DFT results

InGa₄AsSb₄ (Cm, monoclinic), neutral gallium vacancy (next to 1 As and 3 Sb), pure-element reservoirs, 30-atom supercell | PBEsol (remark: doubtful) | formation energy E_f: 2.1 eV
Ba₃TaSn₂O₉ (P4/mmm, tetragonal), fluorine on the oxygen site (site 4 of 4), site fraction 1/18 | r2SCAN | DOS near EF (about ±0.4 eV): 0.120 states/eV per atom
CdS (112̄0) surface (R3m, rhombohedral), 10.3 Å thick film | SevenNet-0 (machine-learned potential) | surface energy σ: 0.4 J m-2
Sc₄Ir₂PdZn (R3̄m, rhombohedral), neutral palladium-on-zinc antisite, cell size N_atoms = 32 | r2SCAN | mean outward NN displacement Δr around the defect: -0.010 Å | largest displacement of a host atom: 0.017 Å
Sb2Se2Te (R3m), S substituting for Se (6-fold site), 1 in 14 | r²SCAN+D3(BJ) | lattice parameter a: 4.107 Å | cell length c: 29.50 Å | mean dopant-site bond length (CN = 6): 2.946 Å | volumetric strain based on volume per atom: -0.496 %
wurtzite BP (P6₃mc, hexagonal), cobalt on the boron site, site fraction 1/24 | r2SCAN | energy of substitution: 2.7 eV
K3OI (Pm-3m), Br substituting for I, 1 in 7 | PBEsol | lattice parameter a: 5.228 Å | mean dopant-site bond length (CN = 12): 3.659 Å | volumetric strain based on volume per atom: -0.829 %
CuHf₂Bi₃ (P4̄m2, tetragonal) | LDA | DOS near EF (about ±0.4 eV): 0.588 states/eV per atom
Rb₂PdF₃Br (110) surface (Amm2, orthorhombic), 9.0 Å thick film | PBEsol (remark: doubtful: the cells may differ in a second way, such as a distortion that only some of them made, so their differences needn't come from the stated change) | electron affinity χ: 3.4 eV
Y₄PtZn₂Al (112̄0) surface (R3̄m, rhombohedral), 9.9 Å thick film | LDA | E_vac − EF: 2.9 eV
TaTe₂ (R3m, rhombohedral) | r²SCAN+D3(BJ) | formation enthalpy: -0.4 eV per atom
Cd₂Zn₂S₃Se (R3m, rhombohedral) | SevenNet-0 (machine-learned potential) | elastic stiffness constant C44: 16.00 GPa | isotropic Poisson ratio (VRH): 0.350 | polycrystalline P-wave velocity: 4.251 km s⁻¹ | transverse elastic wave velocity in the polycrystal: 2.041 km s⁻¹ | Debye characteristic temperature from elastic data: 236.8 K
MgHgSe2 (Cm) | MS1 | mean atomic volume: 28 Å^3/atom
LaRhIn (P31m, trigonal), neutral lanthanum-on-indium antisite, cell size N_atoms = 27 | rev-vdW-DF2 | DOS near EF (about ±0.4 eV): 0.711 states/eV per atom
Au₃InSbBi (P2₁/m, monoclinic) | PBEsol | DOS near EF (about ±0.4 eV): 0.426 states/eV per atom | Hill shear modulus: 15.42 GPa | VRH-averaged elastic modulus E: 43.41 GPa | isotropic Poisson ratio (VRH): 0.408 | polycrystalline P-wave velocity: 2.778 km s⁻¹ | transverse elastic wave velocity in the polycrystal: 1.095 km s⁻¹
Sn3Si2 (Cm), neutral Sn vacancy (site 1 of 6), 30-atom cell, Si-rich | r2SCAN | formation energy E_f: 1.7 eV